First-principles data

Formula	System	Theory	Remark	Result
pristine NiSi(010) in the Pnma setting with b as the smallest lattice parameter	S atom (in C2H5S; bonded to C, and to 2 Si of the surface) of reacted EtSH (split into C2H5S (on Si) and H (on Si)), adsorbed at a surface density of 0.89 × 10¹⁴ per cm²	RPBE ΔSCF on r2SCAN+rVV10 geometries	not checked against measurements; the thin slab distorts; the surface is metastable, as it has a lower form; other products may be lower	core-level S 2p3/2 binding-energy shift (relative to S bonded to H and C in gaseous EtSH, after adding the adsorbate-free surface's work function) -1.85 eV
clean Mo(110) surface	S atom (in CH3S; bonded to C, and to 3 Mo of the surface) of reacted MeSH (split into CH3S (on Mo) and H (on Mo)), adsorbed at a surface density of 0.89 × 10¹⁴ per cm²	r2SCAN ΔSCF on r2SCAN+rVV10 geometries	not checked against measurements; other products may be lower	core-level S 2p3/2 binding-energy shift (relative to S bonded to H and C in gaseous MeSH, after adding the adsorbate-free surface's work function) -1.97 eV; initial-state part of the S 2p3/2 shift (relative to S bonded to H and C in gaseous MeSH, after adding the adsorbate-free surface's work function) 1.89 eV; final-state (screening) part of the S 2p3/2 shift (relative to S bonded to H and C in gaseous MeSH, after adding the adsorbate-free surface's work function) -3.86 eV
clean Ru(0001) surface	S atom (in C6H5S; bonded to C, and to 2 Ru of the surface) of reacted PhSH (split into C6H5S (on Ru) and H (on Ru)), adsorbed at a surface density of 0.99 × 10¹⁴ per cm²	r2SCAN ΔSCF on r2SCAN+rVV10 geometries	not checked against measurements; other products may be lower	core-level S 2p3/2 binding-energy shift (relative to S bonded to H and C in gaseous PhSH, after adding the adsorbate-free surface's work function) -1.96 eV; initial-state part of the S 2p3/2 shift (relative to S bonded to H and C in gaseous PhSH, after adding the adsorbate-free surface's work function) 1.41 eV; final-state (screening) part of the S 2p3/2 shift (relative to S bonded to H and C in gaseous PhSH, after adding the adsorbate-free surface's work function) -3.37 eV
bare Ge(100) p(2×2) surface with tilted dimers	S atom (bonded to H and C, and to Ge of the surface) of intact adsorbed EtSH, adsorbed at a surface density of 0.78 × 10¹⁴ per cm²	PBEsol ΔSCF on r2SCAN+rVV10 geometries	not checked against measurements; less sure, as electrons probably drifted into a level that the hole pulls down	core-level S 2p3/2 binding-energy shift (relative to S bonded to H and C in gaseous EtSH) -0.46 eV
hydroxylated m-ZrO2(-111) at a bridging OH coverage of 4.5 nm⁻²	S atom (bonded to H and C, and to Zr of the surface; donating an H bond to O) of intact adsorbed EtSH, adsorbed at a surface density of 0.75 × 10¹⁴ per cm²	PBEsol ΔSCF on r2SCAN+rVV10 geometries	not checked against measurements; at best metastable, as a reacted form is lower	core-level S 2p3/2 binding-energy shift (relative to S bonded to H and C in gaseous EtSH) -1.07 eV
hydroxylated (0001) slab of hexagonal La2O3 (OH coverage: 10.0 nm⁻²)	S atom (in C2H5S; bonded to C, and to 2 La of the surface; accepting an H bond from O) of the adsorbed product of the step OH* + EtSH → SEt* + H2O, adsorbed at a surface density of 0.83 × 10¹⁴ per cm²	r2SCAN ΔSCF on r2SCAN+rVV10 geometries	not checked against measurements; one of several forms of this termination; the surface is metastable, as it has a lower form; the product may have lower forms; a little less sure, as it converged slowly	core-level S 2p3/2 binding-energy shift (relative to S bonded to H and C in gaseous EtSH) -4.16 eV; final-state (screening) part of the S 2p3/2 shift (relative to S bonded to H and C in gaseous EtSH) -2.06 eV
clean Si-Co-Si trilayer-terminated CoSi2(111)	S atom (bonded to 2 O, and to Co of the surface) of intact adsorbed SO2, adsorbed at a surface density of 0.91 × 10¹⁴ per cm²	r2SCAN ΔSCF on r2SCAN+rVV10 geometries	not checked against measurements	core-level S 2p3/2 binding-energy shift (relative to S bonded to 2 O in gaseous SO2, after adding the adsorbate-free surface's work function) -4.51 eV; initial-state part of the S 2p3/2 shift (relative to S bonded to 2 O in gaseous SO2, after adding the adsorbate-free surface's work function) -0.29 eV; final-state (screening) part of the S 2p3/2 shift (relative to S bonded to 2 O in gaseous SO2, after adding the adsorbate-free surface's work function) -4.22 eV
amorphous SiO2 surface at a coverage of 4.1 OH per nm²	S atom (in a molecule with no bond to the surface; bonded to 3 O and C) of intact adsorbed MeSO3H, adsorbed at a surface density of 0.69 × 10¹⁴ per cm²	HSE06 ΔSCF on r2SCAN+rVV10 geometries	not checked against measurements; one small patch, and a learned potential made the glass; the surface is metastable, as it has a lower form	core-level S 2p3/2 binding-energy shift (relative to S bonded to 3 O and C in gaseous MeSO3H) -0.57 eV